DFT (PBEsol) gives a (010)-oriented surface of Pb5SnS6 (space group C2/m) (12.5 Å film) a surface energy of 0.37 J/m². DFT (PBEsol) gives the (10-10) surface of Ti3Mo3Ge2Si (space group P-62m) (18.1 Å film) a density of states within about 0.2 eV of the Fermi energy of 0.803 states/eV per atom. r2SCAN meta-GGA predicts that antimony substituting for palladium (9-fold site) in Pd3S (space group Cmcm) (1 in 24) has a substitutional energy of 0.84 eV. OFR2 predicts that ZrRhPdAl (space group I-4m2) (remark: doubtful: the average over energy may be far from the value at the Fermi level itself, and can even change the other way) has a density of states within about 0.4 eV of the Fermi energy of 0.563 states/eV per atom.